First-principles data

Calculations on the (001) surface of Pd2AuCu2 (space group C2/m) (8.6 Å film) with WC (remark: doubtful: it includes the strain energy of another functional's geometry) yield a surface energy of 2.0 J/m².

Calculations on Ti2CoCu(110) (space group Fm-3m) (6.3 Å film) with vdW-DF3-opt2 (remark: doubtful: it includes the strain energy of another functional's geometry) yield a surface energy of 2.0 J/m².

Calculations on the (010) surface of MnPt2Zn8 (space group Immm) (10.5 Å film) with HSE06 (remark: not the ground state; doubtful: it includes the strain energy of another functional's geometry) yield a surface energy of 0.8 J/m².

Calculations on the (110) surface of GaAlNAs (space group P2221) (7.1 Å film) with HSE06 (remark: doubtful: it includes the strain energy of another functional's geometry) yield a surface energy of 0.3 J/m².

Calculations on the (0001) surface of Cs2TaBr6 (space group P-3m1) (18.8 Å film) with PBEsol yield a surface energy of 0.0 J/m².

Calculations on AgCu3Al3(11-20) (space group R3m) (6.9 Å film) with HSE06 (remark: doubtful: it includes the strain energy of another functional's geometry) yield a surface energy of 1.0 J/m².

Calculations on PbSnS2(010) (space group Pmmn) (5.8 Å film) with PBEsol yield a surface energy of 0.1 J/m².

Calculations on Fe2Pt4Ni3(110) (space group C2/m) (10.2 Å film) with PBEsol yield a surface energy of 2.4 J/m².